Computed values

hybrid DFT (HSE06) run on monoclinic ZrO2 [P21/c], Ti on Zr's site next to a vacancy of O (remark: shallow levels aren't counted) finished: highest charge state in which the defect is stable = 3 e, lowest stable charge state = -1 e